DFT results

formula  space group  case  theory  result
ReW2S6  -  two-dimensional crystal  GGA-PBEsol  E_f -0.69 eV per atom
Pb3Mg2S4Se  Imm2, #44  -  GGA-PBEsol  V/N 23.2 Å³/atom